- MnPO₄ in Pnma: DFT (r2SCAN) formation energy -2.28 eV atom⁻¹
- barium copper gallium phosphide BaCuGaP₂ in Imma: hybrid DFT (HSE06) formation energy -0.73 eV atom⁻¹
- hafnium silicide Hf₇Si in Fmmm: DFT (r2SCAN) formation energy -0.25 eV atom⁻¹
- HfW2O6 in P21/c: DFT (r2SCAN) formation energy -2.63 eV atom⁻¹
- TiMnH in P4/nmm: DFT (r2SCAN) formation energy -0.28 eV atom⁻¹
- NiSb₂Te₅ in C2/m: r²SCAN+rVV10 formation energy -0.05 eV atom⁻¹
- V2Cr3Si in P-3m1: DFT (r2SCAN) formation energy -0.24 eV atom⁻¹
- BaSnSb₂S₆ in P3̄1c: DFT (r2SCAN) formation energy -0.81 eV atom⁻¹
- Cr(NH₃)₄O(OH)·2H₂O in Cm: r²SCAN+rVV10 formation energy -0.73 eV atom⁻¹
- K₂Ba₃Nb₂Re₂O₁₃ in I4/mmm: DFT (r2SCAN) formation energy -2.59 eV atom⁻¹
- hafnium platinum carbide Hf₃PtC₂ in P3̄m1: DFT (r2SCAN) formation energy -1.00 eV atom⁻¹
- Y₂NiRuHg₂Zn₆ in R3m: DFT (r2SCAN) formation energy -0.31 eV atom⁻¹
- MnGeTeO₆ in P312: r²SCAN+U+rVV10 formation energy -1.49 eV atom⁻¹
- La-Cu-Au compound LaCu₂Au₄ in P6₃/mcm: DFT (r2SCAN) formation energy -0.47 eV atom⁻¹
- WRuIr2Pt in P21/m: DFT (r2SCAN) formation energy -0.20 eV atom⁻¹
- hafnium carbide Hf₂C in R3̄m: DFT (r2SCAN) formation energy -0.74 eV atom⁻¹
- calcium yttrium cobalt carbide Ca₂Y₃Co₅C₅ in P4̄: DFT (r2SCAN) formation energy -0.19 eV atom⁻¹
- cerium vanadium oxide CeVO₄ in P2₁/m: DFT (r2SCAN) formation energy -3.09 eV atom⁻¹
- WSeF₂ in Cmme: r²SCAN+U+rVV10 formation energy -1.67 eV atom⁻¹
- Ti₂Co₂NiCuIn₂ in P4/nmm: DFT (PBEsol) formation energy -0.28 eV atom⁻¹
- barium scandium selenide Ba₂Sc₂Se₅ in Pnma: DFT (r2SCAN) formation energy -2.10 eV atom⁻¹
- BeVS3 in C2221: r²SCAN+rVV10 formation energy -0.78 eV atom⁻¹
- Cr6Pt in C2/m: DFT (r2SCAN) formation energy -0.09 eV atom⁻¹
- Li-Mn compound LiMn₂ in I4/mmm: DFT (r2SCAN) formation energy 0.10 eV atom⁻¹